Zr(NMe2)4 adsorbed on Ru(0001), with a full layer of H in fcc hollows, non-dissociative adsorption, θ = 0.99 nm⁻² by r2SCAN+rVV10 (remark: partly dissociated, with a bond stretched by over 18%; a bond of the surface opens) → net Bader charge of the adsorbate 0.40 e, Φ(with adsorbate) − Φ(without adsorbate) -1.35 eV